First-principles data

Formula; System; Functional; Remark; Log10 of the forward rate constant in s⁻¹ (200 °C); Log10 of the forward rate constant in s⁻¹ (300 °C); Log10 of the forward rate constant in s⁻¹ (400 °C); Log10 of the backward rate constant in s⁻¹ (300 °C, per site at unit coverages)
reaction RhO(chd)* → Rh(chd)* + O* on Rh(211); chd: 1,3-cyclohexadiene; harmonic transition-state theory on r²SCAN+rVV10//rev-vdW-DF2; "the same calculation in rev-vdW-DF2 missed its lab check on barriers; the slab's lower magnetic state isn't used"; 11.5; 11.7; 11.9; 8.3